DFT results

According to r2SCAN+rVV10 with HSE06 band edges, Fm-3m Au(111) on R3m RbIO3(11-20) (remark: this method failed a lab check: a barrier's change between two metals on one substrate) has an electron barrier of 1.26 eV and a hole barrier of 2.33 eV. According to r2SCAN+rVV10 with HSE06 band edges, NiF$_2$ (100) [P4$_2$/mnm] covered by Ti$_2$O (10$\bar{1}$0) [P$\bar{3}$m1] (remark: this method failed a lab check: a barrier's change between two metals on one substrate) has an electron barrier of 2.66 eV and a hole barrier of 3.33 eV.